Relaxed structures from a DFT study of the step SiHMe3 → SiMe3* + H* on bare Mo(110)

They can include metastable forms, forms that only their symmetry keeps from distorting, and reference structures, such as a clean host or a free molecule. Many lattices were held, and may come from another functional. Learned potentials proposed many of the starting structures, and made any amorphous part.

A slab (3 C, 10 H, 64 Mo and 1 Si atoms), relaxed in r2SCAN+rVV10 with the first 32 atoms held:
78
Lattice="10.8912 0 0 -3.6304 10.2683 0 0 0 21" pbc="T T F"
Mo 0.908 1.284 4.75
Mo 3.63 1.284 4.75
Mo 6.353 1.284 4.75
Mo 9.076 1.284 4.75
Mo 0 3.851 4.75
Mo 2.723 3.851 4.75
Mo 5.446 3.851 4.75
Mo 8.168 3.851 4.75
Mo -0.908 6.418 4.75
Mo 1.815 6.418 4.75
Mo 4.538 6.418 4.75
Mo 7.261 6.418 4.75
Mo -1.815 8.985 4.75
Mo 0.908 8.985 4.75
Mo 3.63 8.985 4.75
Mo 6.353 8.985 4.75
Mo 0 0 6.973
Mo 2.723 0 6.973
Mo 5.446 0 6.973
Mo 8.168 0 6.973
Mo -0.908 2.567 6.973
Mo 1.815 2.567 6.973
Mo 4.538 2.567 6.973
Mo 7.261 2.567 6.973
Mo -1.815 5.134 6.973
Mo 0.908 5.134 6.973
Mo 3.63 5.134 6.973
Mo 6.353 5.134 6.973
Mo -2.723 7.701 6.973
Mo 0 7.701 6.973
Mo 2.723 7.701 6.973
Mo 5.446 7.701 6.973
Mo 0.909 1.282 9.199
Mo 3.616 1.285 9.204
Mo 6.355 1.284 9.194
Mo 9.08 1.281 9.196
Mo 0.01 3.843 9.204
Mo 2.73 3.844 9.208
Mo 5.442 3.864 9.202
Mo 8.167 3.85 9.189
Mo -0.913 6.421 9.189
Mo 1.821 6.41 9.208
Mo 4.536 6.418 9.205
Mo 7.262 6.424 9.199
Mo -1.812 8.981 9.203
Mo 0.905 8.987 9.19
Mo 3.63 8.986 9.203
Mo 6.355 8.982 9.21
Mo 5.449 0.002 11.32
Mo 8.169 0 11.325
Mo 7.278 2.549 11.325
Mo 9.956 2.568 11.294
Mo -1.813 5.129 11.317
Mo 6.362 5.143 11.328
Mo 0.871 5.16 11.288
Mo -0.007 7.71 11.329
Mo 2.71 7.727 11.305
Mo 5.448 7.698 11.326
Mo 8.168 7.695 11.326
Mo -0.888 10.26 11.314
Mo 7.258 10.257 11.317
Mo 1.82 2.551 11.446
Mo 4.525 2.573 11.374
Mo 3.601 5.165 11.437
H 6.014 3.467 12.423
H 0.777 2.465 13.287
H 3.434 6.061 13.371
Si 3.334 3.352 13.577
C 1.563 2.774 14.036
C 3.471 5.194 14.087
H 1.068 3.58 14.586
H 4.416 5.331 14.62
H 1.656 1.89 14.673
H 4.345 1.398 14.765
H 5.452 2.779 14.796
H 2.636 5.414 14.76
C 4.404 2.484 14.875
H 4.039 2.755 15.873

A slab (3 C, 10 H, 64 Mo and 1 Si atoms), relaxed in rev-vdW-DF2 with the first 32 atoms held:
78
Lattice="10.8912 0 0 -3.6304 10.2683 0 0 0 21" pbc="T T F"
Mo 0.908 1.284 4.75
Mo 3.63 1.284 4.75
Mo 6.353 1.284 4.75
Mo 9.076 1.284 4.75
Mo 0 3.851 4.75
Mo 2.723 3.851 4.75
Mo 5.446 3.851 4.75
Mo 8.168 3.851 4.75
Mo -0.908 6.418 4.75
Mo 1.815 6.418 4.75
Mo 4.538 6.418 4.75
Mo 7.261 6.418 4.75
Mo -1.815 8.985 4.75
Mo 0.908 8.985 4.75
Mo 3.63 8.985 4.75
Mo 6.353 8.985 4.75
Mo 0 0 6.973
Mo 2.723 0 6.973
Mo 5.446 0 6.973
Mo 8.168 0 6.973
Mo -0.908 2.567 6.973
Mo 1.815 2.567 6.973
Mo 4.538 2.567 6.973
Mo 7.261 2.567 6.973
Mo -1.815 5.134 6.973
Mo 0.908 5.134 6.973
Mo 3.63 5.134 6.973
Mo 6.353 5.134 6.973
Mo -2.723 7.701 6.973
Mo 0 7.701 6.973
Mo 2.723 7.701 6.973
Mo 5.446 7.701 6.973
Mo 0.91 1.283 9.196
Mo 3.615 1.285 9.198
Mo 6.355 1.284 9.189
Mo 9.079 1.28 9.19
Mo 0.01 3.842 9.2
Mo 2.729 3.844 9.204
Mo 5.443 3.863 9.197
Mo 8.167 3.85 9.186
Mo -0.914 6.421 9.186
Mo 1.821 6.411 9.204
Mo 4.535 6.417 9.202
Mo 7.261 6.425 9.194
Mo -1.813 8.981 9.2
Mo 0.904 8.987 9.187
Mo 3.631 8.987 9.198
Mo 6.354 8.982 9.205
Mo 5.445 0.003 11.314
Mo 8.168 -0.001 11.32
Mo 7.283 2.545 11.318
Mo 9.956 2.568 11.288
Mo -1.814 5.131 11.313
Mo 6.359 5.147 11.321
Mo 0.875 5.158 11.282
Mo -0.008 7.71 11.324
Mo 2.71 7.727 11.299
Mo 5.448 7.698 11.322
Mo 8.168 7.695 11.322
Mo -0.891 10.261 11.31
Mo 7.256 10.257 11.312
Mo 1.819 2.55 11.439
Mo 4.529 2.571 11.36
Mo 3.602 5.165 11.43
H 6.015 3.464 12.425
H 0.775 2.447 13.282
H 3.441 6.072 13.353
Si 3.348 3.344 13.569
C 1.57 2.76 14.035
C 3.477 5.199 14.077
H 1.073 3.573 14.59
H 4.426 5.341 14.62
H 1.668 1.869 14.676
H 2.628 5.418 14.748
H 4.377 1.382 14.757
H 5.482 2.782 14.795
C 4.429 2.476 14.875
H 4.056 2.743 15.881

A slab (3 C, 10 H, 64 Mo and 1 Si atoms), relaxed in PBEsol with the first 32 atoms held:
78
Lattice="10.8912 0 0 -3.6304 10.2683 0 0 0 21" pbc="T T F"
Mo 0.908 1.284 4.75
Mo 3.63 1.284 4.75
Mo 6.353 1.284 4.75
Mo 9.076 1.284 4.75
Mo 0 3.851 4.75
Mo 2.723 3.851 4.75
Mo 5.446 3.851 4.75
Mo 8.168 3.851 4.75
Mo -0.908 6.418 4.75
Mo 1.815 6.418 4.75
Mo 4.538 6.418 4.75
Mo 7.261 6.418 4.75
Mo -1.815 8.985 4.75
Mo 0.908 8.985 4.75
Mo 3.63 8.985 4.75
Mo 6.353 8.985 4.75
Mo 0 0 6.973
Mo 2.723 0 6.973
Mo 5.446 0 6.973
Mo 8.168 0 6.973
Mo -0.908 2.567 6.973
Mo 1.815 2.567 6.973
Mo 4.538 2.567 6.973
Mo 7.261 2.567 6.973
Mo -1.815 5.134 6.973
Mo 0.908 5.134 6.973
Mo 3.63 5.134 6.973
Mo 6.353 5.134 6.973
Mo -2.723 7.701 6.973
Mo 0 7.701 6.973
Mo 2.723 7.701 6.973
Mo 5.446 7.701 6.973
Mo 0.909 1.281 9.171
Mo 3.613 1.284 9.175
Mo 6.354 1.283 9.166
Mo 9.078 1.28 9.168
Mo 0.011 3.841 9.179
Mo 2.73 3.844 9.176
Mo 5.441 3.866 9.174
Mo 8.167 3.851 9.163
Mo -0.913 6.42 9.164
Mo 1.823 6.409 9.183
Mo 4.537 6.419 9.176
Mo 7.262 6.425 9.171
Mo -1.813 8.981 9.177
Mo 0.904 8.987 9.164
Mo 3.63 8.987 9.176
Mo 6.354 8.982 9.182
Mo 9.954 2.566 11.236
Mo 0.877 5.157 11.23
Mo 2.71 7.728 11.245
Mo 5.446 0.002 11.26
Mo 8.167 0 11.265
Mo 7.282 2.546 11.265
Mo 4.534 2.57 11.305
Mo -1.813 5.131 11.257
Mo 6.36 5.146 11.268
Mo -0.007 7.709 11.267
Mo 5.447 7.7 11.267
Mo 8.168 7.695 11.267
Mo -0.892 10.26 11.257
Mo 7.256 10.256 11.259
Mo 1.819 2.548 11.392
Mo 3.607 5.164 11.388
H 6.003 3.464 12.348
H 0.76 2.422 13.158
H 3.439 6.121 13.216
Si 3.332 3.373 13.469
C 1.559 2.777 13.907
C 3.435 5.231 13.942
H 1.04 3.591 14.438
H 4.359 5.379 14.525
H 1.662 1.9 14.568
H 2.557 5.461 14.57
H 4.351 1.44 14.687
H 5.45 2.845 14.718
C 4.396 2.536 14.797
H 4.015 2.812 15.798
